Crystal, Space group, System, Theory, Remark, Result, measured
TiMoSi3C5, "P3m1, no. 156", "Bi-for-Ti substitution, 1 out of 4", HSE06, -, density of states within about 0.4 eV of the Fermi level 0.168 states/eV per atom, -
PbO, "I4/m, no. 87", "Li-for-Pb substitution, 1 out of 12", rVV10, -, computed widest gap near the Fermi level 1.122 eV; computed gap between filled and empty levels 0.000 eV, "undoped PbO (tetragonal, P4/nmm): band gap 1.9 eV (indirect)"
NiSiP2, P3m1, "Ge substituting for Si, 1 in 9", PBEsol, -, substitution energy 0.36 eV, -
Fe2P2O7, "C2/m, no. 12", -, r2SCAN+rVV10, -, net magnetic moment 0.73 μB per atom, -
GeBiTe3, "P-31m, no. 162", "2D slab, N = 3 layers", LDA, -, ionization potential 5.20 eV, -
half-Heusler TiNiGe, "F-43m, no. 216", -, MACE-MPA-0 (machine-learned potential), -, bulk modulus 139 GPa, -
Ba3Mg2In7, "C2/m, no. 12", "neutral In vacancy (6-fold site), supercell size: 36 atoms, reference: pure elements", vdW-DF2, doubtful: it includes the strain energy of another functional's geometry, formation energy 0.30 eV, -
Zn2PBr, I-42d, "neutral P-on-Br antisite, 32-atom cell", HISS, doubtful, net spin moment of the cell 2 μB, -
Nb3As2P, "Imm2, no. 44", "neutral As on the P site, supercell size: 36 atoms, reference: pure elements", r2SCAN, -, formation energy 0.63 eV, -
Ta3Mo5, "I4mm, no. 107", "neutral Mo vacancy (site 4 of 4), molybdenum-rich, 32 atoms/cell", r2SCAN, -, formation energy 4.18 eV, -
TiCoIr, "Imma, no. 74", -, r2SCAN-L, -, density of states within about 0.4 eV of the Fermi level 1.386 states/eV per atom, -
CuAuO2, "P6_3/mmc, no. 194", -, r2SCAN, -, lattice constant a 2.985 Å; lattice constant c 12.14 Å; density 10.37 g/cm³; mean distance to the nearest neighbour 2.005 Å; shortest distance between two atoms 2.000 Å, -
KCdCO3F, "P-6c2, no. 188", "Rb-for-K substitution, 1 out of 6", LDA, doubtful: it includes the strain energy of another functional's geometry, substitution energy 0.00 eV, -
CdHgZn2Te4, "Pm, no. 6", -, PET-MAD-S 1.6 (machine-learned potential), -, volume 31.8 Å³ per atom, -
(001)-oriented PtBiS surface, "P2_13, no. 198", film thickness 6.3 Å, r2SCAN+SOC, -, electron affinity 4.38 eV, -
(100)-oriented LaRu2GeSi surface, "I4mm, no. 107", film thickness 6.3 Å, r2SCAN, -, work function 4.07 eV, -
BaZn, "P6_3/mmc, no. 194", -, BEEF-vdW, doubtful: it includes the strain energy of another functional's geometry, formation energy -0.21 eV per atom, -
(110)-oriented AgCuAu2Sn2 surface, "Cmme, no. 67", film thickness 8.0 Å, r2SCAN+SOC, -, density of states within about 0.2 eV of the Fermi level 0.382 states/eV per atom, -
BaCaZn2Ga2, "P-3m1, no. 164", "Tl-for-Ga substitution, 1 out of 8", r2SCAN+rVV10+SOC, -, density of states within about 0.4 eV of the Fermi level 0.444 states/eV per atom, -
InGaSe3, C2/m, "neutral Ga-on-In antisite, 30-atom cell, from the pure elements", rVV10, -, formation energy 0.14 eV, -
Sr2Sn2Bi, Cmmm, -, r2SCAN, -, volume 33.8 Å³ per atom, -
Mn3Re3Cd2Ge4, "Cmmm, no. 65", -, r2SCAN, -, mean distance from Re to its 10 nearest neighbours 2.684 Å, -
Sn2Se3Te, "Pm, no. 6", "2D slab, N = 2 layers", rev-vdW-DF2, -, density of states within about 0.2 eV of the Fermi level 0.142 states/eV per atom, -
MgY2Sc, -, "(110) film, about 7 Å thick, with Cd for the outermost Mg", r2SCAN, -, density of states within about 0.2 eV of the Fermi level 1.615 states/eV per atom, -